At the HSE06 hybrid DFT level, a Si-for-Al substitution in theta-Al₂O₃ (charge 0, spin 1/2, on the Al site with 4 O at a mean 1.77 Å, about C1 symmetry, nucleus: Si with 4 O at 1.69 to 1.75 Å, part of the defect and with the most spin) (remark: this charge is never the stable one; the isotropic part lacks core polarization) shows an eigenvalue of A(²⁹Si) closest to zero of -596 MHz, a median-magnitude eigenvalue of A(²⁹Si) of -596 MHz and a largest-magnitude principal value of the ²⁹Si hyperfine tensor of -703 MHz.

According to LAK on r2SCAN geometries, an O atom (bonded to 3 Ga at 1.85 to 2.02 Å) in amorphous ternary oxide containing indium and gallium in a mole ratio of 1 to 2 (defect-free, melt-quenched sample 7) (remark: such values missed their lab check; a learned potential made the glass) has a ¹⁷O quadrupole coupling C_Q (eQV_zz/h) of 5.83 MHz.

According to HSE06 hybrid DFT, a Fe-for-Ga substitution next to a Li-for-Ga substitution in beta-Ga₂O₃ (charge -2, spin 5/2, on the Ga site with 6 O at a mean 2.00 Å and the Ga site with 6 O at a mean 2.00 Å, about C1 symmetry, nucleus: O with 1 Ga at 1.79 Å, 1 Fe at 1.86 Å and 1 Li at 2.06 Å, 1.86 Å from the atom with the most spin) has an isotropic ¹⁷O hyperfine constant A_iso of -15.4 MHz, a ¹⁷O anisotropic hfi parameter (A∥ − a)/2 of -2.16 MHz, an electric quadrupole interaction constant eQV_zz/h of O-17 of -4.13 MHz, a nuclear quadrupole coupling asymmetry η of 0.37, a local spin population from Voronoi analysis of 0.224 electrons and a net s-electron spin within the atom's projector augmented-wave sphere of 0.010 electrons.

According to r2SCAN+rVV10, anatase-type TiO₂ containing 1 interstitial Li and 1 Ti-site In for every 16 formula units (zero-stress geometry in Pm, lowest-energy atomic arrangement found, directions of the perfect anatase cell, taking a ≤ b) (remark: not checked against measurements; functionals give different space groups; the cell is polar, so this may be a frozen ferroelectric's response; includes local shifts around the defects) has a point-charge polarization with formal ionic charges of 1.3 μC/cm2.

According to transition-state theory on PBE0-D3(BJ) on r2SCAN+rVV10 geometries, one N2 molecule in amorphous phase of HfAl₂O₅ (remark: not checked against measurements; a learned potential made the glass; for the intact gas, which may also react with the glass; uncertain by an order of magnitude or more; a real film may be far more permeable; in some cells the gas is partly an ion, which semilocal DFT favours, or one of the path's saddles is unconfirmed, so the barrier may be too low, or a lower path may be missing, or the gas reacts beyond the saddle) has a log10 of the permeation coefficient in mol/(m·s·Pa) (low-pressure limit, 25 °C, median of 5 cells) of -99.3, a log10 of the permeation coefficient in mol/(m·s·Pa) (low-pressure limit, 200 °C, median of 5 cells) of -68.6 and a log10 of the permeation coefficient in mol/(m·s·Pa) (low-pressure limit, 400 °C, median of 5 cells) of -52.9.

According to HISS, O_i point defect near the interface of a-ZrO₂ on a-Al₂O₃ (2.6 Å deep in the a-Al₂O₃ layer measured from interface 2, with bonds to 2 Al and 1 O when charged +2, and to 3 Al when charged -2) (remark: one site in one model; the same calculation in HSE06 missed its lab check) has a (+2/0) charge transition level above the a-ZrO₂ VBM of 1.58 eV.

At the optB86b-vdW on r2SCAN geometries level, a Cu-for-Ir substitution in orthorhombic IrSi (Pnma) (chemical-potential range limited by precipitation of the pure elements or by vacancies forming spontaneously, without other compounds as competing phases) (remark: not checked against measurements) shows a solution energy of Cu under Ir-rich conditions, relative to bulk Cu of 0.66 eV and a solution energy of Cu under Si-rich conditions, relative to bulk Cu of -0.63 eV.

According to r2SCAN-D4/SMD//B3LYP-D4, the O-O-bond-conserving cleavage of the Si-N bond of Si(OH)₂F-NHSiH₃ by anionic HO₂⁻ in water (cluster model of silicon nitride) (extra explicit waters: 3, etchant: 1 M, mechanism: associative) (remark: this method missed its lab check) has a Gibbs free energy of association of the separated reactants into the reactant complex at 25 °C of -24.8 kJ mol⁻¹, a Gibbs free energy change at 25 °C from the separated reactants to transition state 1 (Si-O bond-forming step) of 4.5 kJ mol⁻¹, a free energy of intermediate 1 (adduct) at 25 °C with respect to the separated reactants of -20.5 kJ mol⁻¹, a Gibbs free energy of the second intermediate (adduct) relative to the separated reactants at 25 °C of 3.2 kJ mol⁻¹, a relative Gibbs energy of TS3 (Si-N scission, 25 °C, separated reactants = 0) of 8.4 kJ mol⁻¹ and a product-complex free energy at 25 °C, referenced to the free reactants of -42.8 kJ mol⁻¹.

According to r2SCAN + one-dimensional multiphonon theory with HSE06 coupling, a Co-for-Zn substitution in zinc-blende ZnS (F4̄3m) (overall spin moment 3 μB when the defect charge is 0, 2 μB when it is -1) (remark: such values missed their lab check badly, and real capture can be far faster) has an electron capture cross section by direct multiphonon emission at 300 K for the defect in charge state 0 of 1.8e-15 cm².

According to HSE06 hybrid DFT, a Bi substitutional next to a P substitutional in diamond-cubic Ge (Fd3̄m) (at the measured lattice, charge +1, spin 1/2, about Cs symmetry, nucleus: Bi with 3 Ge at 2.70 Å and 1 P at 2.76 Å, part of the defect, 2.76 Å from the atom with the most spin) (remark: this charge is never the stable one; the isotropic part lacks core polarization) has a smallest-magnitude principal value of the ²⁰⁹Bi hyperfine tensor of 7309 MHz, a ²⁰⁹Bi Ayy (principal hyperfine value intermediate in magnitude) of 7327 MHz and a ²⁰⁹Bi hyperfine tensor eigenvalue largest in magnitude of 7616 MHz.

According to optB88-vdW//rev-vdW-DF2, the step SiH₃SiH* → SiH₃* + SiH* on the tetragonal polymorph of MoSi₂, (110) facet, Mo/Si-terminated (remark: the same calculation in rev-vdW-DF2 missed its lab check) has an Ea from the adsorbed reactant of 0.56 eV.

According to DFT (PBEsol), zinc cluster containing 4 atoms, supported on aluminum(111) (lowest-energy geometry found, no chemical reaction with the support) (remark: the same calculation in r2SCAN+rVV10 missed its lab check) has a per-atom dissociation energy of the supported cluster into isolated adatoms of 0.33 eV, an energy cost of splitting off one atom as an isolated adatom of 0.52 eV, an energy per atom relative to the bulk metal of 0.30 eV, an average binding energy per atom of the supported cluster, free-atom reference (positive = bound) of 1.29 eV and an E_2 + E_2 − EN (adsorbed clusters, N the total number of atoms) of 0.69 eV.

At the HSE06 hybrid DFT level, a Cd-for-Zr substitution in antiferroelectric PbZrO₃ (remark: the host's gap is unsure) shows a (0/-2) transition level above the valence band of 0.66 eV and a (0/-2) transition level below the conduction band of 3.26 eV.

According to optB86b-vdW on r2SCAN geometries, interstitial Rh in IrO2 (P42/mnm) (remark: not checked against measurements) has a Rh defect formation energy (reference: elemental bulk Rh) of 4.99 eV.

According to ωB97M-V without VV10//ωB97X-D3(BJ), gaseous SbMe2Ph (name: dimethyl(phenyl)antimony) has a permanent dipole moment of 0.64 D.

According to transition-state theory on r2SCAN+rVV10, one H2O molecule in amorphous CaMgSi2O6 (remark: not checked against measurements; a learned potential made the glass; may hold only below about 10^-7 Pa; for the intact gas, which may also react with the glass; uncertain by an order of magnitude or more; a real film may be far more permeable; in some cells the gas reacts beyond the saddle, or a lower path may be missing, or one of the path's saddles is unconfirmed, so the barrier may be too low) has a log10 of the permeation coefficient in mol/(m·s·Pa) (low-pressure limit, 25 °C, median of 5 cells) of -22.5.

According to HSE06 on r2SCAN+rVV10 geometries, polar orthorhombic (Pca21) Hf₀.₅Zr₀.₅O₂ with Ga on 12.5% of the cation sites and compensating vacancies on 3.12% of the O sites (0% biaxially strained (111) film, disorder represented by a single Hf₁₄Zr₁₄Ga₄O₆₂ SQS, concerted polarization flip via Pbcm as the oxygens pass between cations from one side of their plane to the other) (remark: includes an atom's hop to another site) has a calculated band gap (at the transition state) of 5.2 eV.

At the rev-vdW-DF2 level, the band of the Ga-O stretch of OH bonded to Ga (one mode per cell) at the reacting site after the step Ga-O-H* + HfCl4 → Ga-O-HfCl3* + HCl (earlier: GaMe3 binds at O-H and loses Me as CH4, then H2O replaces the grafted group's Me with OH, releasing CH4 (twice)) on (101)-oriented alpha-cristobalite SiO₂ with 4.9 Q3 Si-OH surface sites per nm² (supercell cross-section 1.6 nm²) (remark: not checked against measurements; the product may have lower forms; less sure, as it couples to atoms that were held) shows an absolute IR intensity A per cell (E-field perpendicular to the surface) of 5.7 km/mol.

At the HSE06 hybrid DFT level, a P monovacancy in cubic GaP (overall spin moment 1 μB when the defect charge is +2, 0 μB when it is +1) (remark: one charge is never the lowest (negative U); other motions may carry the capture; from an extrapolated curve; such barriers missed their lab check, and real ones can be far lower) shows a ΔEb for e⁻ capture (Marcus), initial charge state +2 of 0.90 eV.

At the HSE06-D3(BJ)//r2SCAN+rVV10 level, the reaction Si-N-H* + AlMe3 → Si-N-AlMe2* + CH4 (next cycle's ligand exchange; following N-H* + SiCl4 → N-SiCl3* + HCl and then N-SiCl3* + NH3 → N-SiCl2(NH2)* + HCl and then N-SiCl2(NH2)* + NH3 → N-SiCl(NH2)2* + HCl and then N-SiCl(NH2)2* + NH3 → N-Si(NH2)3* + HCl; the grafted Si is bonded to one NH of the surface) on (0001)-oriented beta-Si₃N₄ with surface concentrations of 6.0 NH₂/nm2 and 6.0 NH/nm2 (slab area 1.50 nm² per cell) (remark: not checked against measurements) shows an initial-state adsorption energy ΔE_ads (negative if energetically favourable) of -1.61 eV, a reaction energy with reactants and products at infinite separation of -2.07 eV, a reaction energy from separated reactants to separated products at the most favorable site found of -2.35 eV, a ΔE (separated reactants → adsorbed products, before desorption) of -2.19 eV and an E_des of the gas-phase product of 0.12 eV.

According to HSE06 hybrid DFT, B on Ga's site next to Fe on Ga's site in wurtzite GaN (P63mc) (charge 0, spin 5/2, about C1 symmetry, nucleus: Ga with 4 N at 1.95 to 1.96 Å, 3.21 Å from the atom with the most spin) (remark: the isotropic part lacks core polarization) has a principal value of A(⁶⁹Ga) closest to zero of 4.76 MHz, an intermediate-magnitude principal value of the ⁶⁹Ga hyperfine tensor of 5.45 MHz and a gallium-69 hyperfine parameter along the principal axis of strongest coupling of 7.97 MHz.

According to DD-PBE0 on HSE06 geometries, Ca on Y's site next to N on O's site in cubic Y2O3 (Ia-3) (charge +1, spin 1/2, on the Y site with 6 O at a mean 2.28 Å, about C1 symmetry, nucleus: Ca with 5 O at 2.27 to 2.33 Å and 1 N at 2.36 Å, part of the defect, 2.36 Å from the atom with the most spin) (remark: the isotropic part lacks core polarization) has an A_iso(⁴³Ca) of 1.43 MHz and an anisotropic ⁴³Ca hyperfine constant b (A∥ = a + 2b) of -1.36 MHz.

At the binary-encounter-Bethe (BEB) theory on Hartree-Fock orbitals with an ωB97M-V threshold level, gaseous ScEt3 (name: triethylscandium) (remark: not checked against measurements) shows a total ionisation cross section σ_ion for 8 eV electrons of 0.0236 Å², a total ionisation cross section σ_ion for 10 eV electrons of 0.998 Å², a total ionisation cross section σ_ion for 12 eV electrons of 2.14 Å², a total ionisation cross section σ_ion for 15 eV electrons of 4.23 Å², a total ionisation cross section σ_ion for 20 eV electrons of 8.87 Å² and a total ionisation cross section σ_ion for 30 eV electrons of 15.5 Å².

According to r2SCAN+rVV10, a Cl atom (bonded to Nb; Cl-Nb 2.33 Å) of intact adsorbed NbCl5 on hydroxylated monoclinic HfO₂(1̄11) surface (2.3 terminal OH/nm², 2.3 bridging OH/nm²) (adsorbed at a surface density of 0.76 × 10¹⁴ per cm²) (remark: a bond of the surface opens) has a vertical distance above the highest heavy atom of the adsorbate-free surface of 3.4 Å.

At the ωB97M-V//ωB97X-D3(BJ) level, gaseous Fe(NO)2 (name: dinitrosyliron) (remark: spin-contaminated) shows a proportion of Fe 3d character in the extra electron's orbital in the optimised anion structure of 54 % and a proportion of Fe 4s character in the extra electron's orbital in the optimised anion structure of 44 %.

According to r2SCAN on HSE06 geometries, a W-for-Hf substitution next to a native O interstitial in HfZrO₄ (Pc) (polar orthorhombic phase, Hf and Zr in alternate (001) planes, charge -2, spin 1, about C1 symmetry, nucleus: Hf with 7 O at 2.05 to 2.24 Å, 3.5 Å from the atom with the most spin) has a local spin population from Voronoi analysis of 0.006 electrons.

At the G0W0@ωB97X-D3(BJ)//ωB97X-D3(BJ) level, gaseous NbEtF4 (name: ethyltetrafluoroniobium) (remark: not checked against measurements) shows a binding energy of occupied level 7, counted from the highest, with levels of like energy grouped of 15.7 eV, a binding energy of occupied level 8, counted from the highest, with levels of like energy grouped of 15.8 eV, a binding energy of occupied level 9, counted from the highest, with levels of like energy grouped of 16.6 eV, a binding energy of occupied level 10, counted from the highest, with levels of like energy grouped of 16.8 eV, a binding energy of occupied level 11, counted from the highest, with levels of like energy grouped of 16.9 eV and a binding energy of occupied level 12, counted from the highest, with levels of like energy grouped of 17.4 eV.

At the DD-PBE0 on HSE06 geometries level, Cu on La's site in hexagonal La2O3 (P-3m1) (charge +2, spin 1, about C1 symmetry, nucleus: Cu with 4 O at 1.84 to 1.88 Å and 2 La at 3.21 to 3.22 Å, part of the defect, 3.66 Å from the atom with the most spin) (remark: not checked against measurements; a lower, rearranged state exists) shows a ⁶³Cu NQCC (eQV_zz/h) of 73.7 MHz.

According to PBE0-D3(BJ)//ωB97X-D3(BJ), the gas-phase formation of Ta(OOH)Br₄ and HBr from TaBr₅ and H₂O₂ by protonolysis (remark: the same calculation in ωB97M-V missed its lab check on transition metals' reaction enthalpies) has a 298 K reaction enthalpy of -14.2 kJ mol⁻¹.

According to DD-r2SCAN, Au on Si's site next to N on Si's site in diamond cubic Si (Fd-3m) (in its lowest form at each charge) (remark: the spin is unsure) has a lowest principal value of the force dipole tensor at defect charge q = 0 (positive when it dilates the crystal) of -15.7 eV, a middle principal value of the elastic dipole tensor Pij at q = 0 (positive = expands the crystal) of -15.7 eV and a maximum eigenvalue of the elastic dipole tensor Pij for q = 0 (positive = expansive) of -1.6 eV.

At the r2SCAN meta-GGA level, an O atom (bonded to 3 In and 1 Ga; 2.92 Å from the defect) at interstitial H (charge +1; as a hydroxyl; nearest metals Ga at 2.4 Å, Zn at 2.5 Å, Ga at 3.2 Å, Ga at 3.3 Å and In at 3.4 Å) in a-InGaZnO₄ (cooling rate 270 K/ps) (remark: not checked against measurements; a learned potential made the glass; without the cell's charged background, about 0.2 eV higher per unit of positive charge; with the core hole its sign may differ) shows an initial-state ΔBE(O 1s) vs. the O mean in the defect-free film of 0.43 eV and an initial-state contribution to the O 1s binding energy shift, referenced to the same atom with no defect present of 0.23 eV.

According to ωB97X-D3(BJ), the reactant complex (RC) for the ligand-exchange reaction Nb(CH₃)₃Cl₂ + BH₃ → NbH(CH₃)₂Cl₂ + BH₂CH₃ in the gas phase (S = 0) has a distance between the Nb and C atoms whose bond is broken in the reaction of 2.16 Å, a Nb-C Mayer bond order (bond broken by the reaction) of 1.17, a distance between the B and H atoms whose bond is broken in the reaction of 1.26 Å, a B-H Mayer bond order (bond broken by the reaction) of 0.68, a Nb-H bond distance (bond that forms during the reaction) of 2.01 Å and a Mayer bond order for the niobium–hydrogen bond established in the course of the reaction of 0.27.